Calculated properties

nitrogen incorporated in place of oxygen in an amorphous InGaZnO4 network quenched at 270 kelvin per picosecond (on the O site with neighbors Ga (1.87 Å), Ga (1.92 Å), In (2.18 Å) and Zn (2.22 Å) in the pristine host) was studied in DD-PBE0 (remark: a learned potential made the glass; not checked against measurements, and a related check on crystals missed; one site in one model; may include the glass's own relaxation), where its transition level below conduction band (+1/-1) equals 1.32 eV and its transition level above valence band (+1/-1) equals 1.96 eV.
a substitutional nitrogen impurity (N_O) in an amorphous oxide of In and Zn in the atomic ratio 1:3 (at an O site with original Zn–O bond lengths of 1.92, 1.96, 1.99 and 2.02 Å) was studied in HSE06 (relaxed in HSE06) (remark: a learned potential made the glass; not checked against measurements, and a related check on crystals missed; one site in one model), where its transition level below conduction band (+1/0) equals 0.10 eV, its transition level below conduction band (0/-1) equals 0.32 eV, its transition level above valence band (+1/-1) equals 1.90 eV, its transition level above valence band (+1/0) equals 2.01 eV and its transition level above valence band (0/-1) equals 1.80 eV.
N_O in amorphous In-Ga-Zn-O (In:Ga:Zn = 1:1:2) (O site, d(Ga–O) = 1.84, 1.88 Å and d(Zn–O) = 1.97 Å in the defect-free cell) was studied in HSE06 hybrid DFT (remark: a learned potential made the glass; not checked against measurements, and a related check on crystals missed; the RPA puts such levels lower in energy; one site in one model; includes a lasting rearrangement of the glass), where its transition level below conduction band (+1/-1) equals 0.48 eV.
Within r2SCAN meta-GGA, O_i in a-In-Zn-O (In:Zn = 5:1) (at a site where it rests at charge 0 as a peroxide ion, with O bonded to Zn at 2.05 Å, In at 2.30 Å, In at 2.37 Å, and O bonded to In at 2.12 Å, In at 2.23 Å, In at 2.39 Å) (remark: a learned potential made the glass; not checked against measurements, and a related check on crystals missed; a single hole may be bound too weakly; one site in one model; includes a lasting rearrangement of the glass) is found to have a transition level below conduction band (0/-1) of 0.82 eV and a transition level above valence band (0/-1) of 0.05 eV.